DFT results

* a 4-layer stack of WSe2 in AbA CaC AcA CaC stacking, sites lettered from the bottom, anions in capitals: optB86b-vdW (remark: not checked against measurements) lattice constant (fixed at the lone layer's) 3.297 Å, interlayer binding energy (per interface) 25.19 meV/Å², electrostatic potential step (vacuum above minus below) 50.5 mV, out-of-plane 2D polarization (positive upward) 0.447 pC/m
* 5-layer stack of BN in Ab Bc Ca Ac Ca stacking, sites labeled bottom to top, uppercase for anions and lowercase for cations: optB86b-vdW (remark: not checked against measurements) lattice constant (fixed at the lone layer's) 2.510 Å, interlayer binding energy (per interface) 25.44 meV/Å², electrostatic potential step (vacuum above minus below) 289.5 mV, out-of-plane 2D polarization (positive upward) 2.563 pC/m
* 2L α-In2Se3 (tetrahedral sides inward, AcBbA/BcCaB → AcBbA/CaAbC sliding), ε_xx = ε_yy = -2%, atomic planes listed from the bottom, A/B/C for anions and a/b/c for cations: optB86b-vdW (remark: not checked against measurements; a layer's own planes slip at some shifts, so it may keep its form only by symmetry) lattice constant (fixed at the lone layer's with this strain) 3.966 Å, change in the electrostatic potential step (vacuum above minus below) 30.6 mV, switchable 2D polarization (half the magnitude of the change in the vertical dipole per area) 0.136 pC/m
* bilayer of α-In2Se3-type Ga2Se3 (fourfold side down) on α-In2Se3-type Ga2Se3 (fourfold side up) sliding from AcBbA BcCaB to AcBbA CaAbC stacking, sites labeled bottom to top, uppercase for anions and lowercase for cations: optB86b-vdW (remark: not checked against measurements) lattice constant (fixed at the lone layer's) 3.800 Å, change in the electrostatic potential step (vacuum above minus below) 48.6 mV, switchable 2D polarization (half the magnitude of the change in the vertical dipole per area) 0.215 pC/m, 2D elastic constant C11 of one layer 85.7 N/m, 2D elastic constant C12 of one layer 37.5 N/m
* a 4-layer stack of MoS2 in AbA BcB CaC AbA stacking, sites lettered from the bottom, anions in capitals: LDA (remark: not checked against measurements) lattice constant (fixed at the lone layer's) 3.120 Å, electrostatic potential step (vacuum above minus below) -250.9 mV, out-of-plane 2D polarization (positive upward) -2.222 pC/m
* 3-layer WS2 with AbA CaC AcA stacking, sites labeled bottom to top, uppercase for anions and lowercase for cations: rev-vdW-DF2 (remark: not checked against measurements) lattice constant (fixed at the lone layer's) 3.170 Å, interlayer binding energy (per interface) 22.60 meV/Å², electrostatic potential step (vacuum above minus below) 61.1 mV, out-of-plane 2D polarization (positive upward) 0.541 pC/m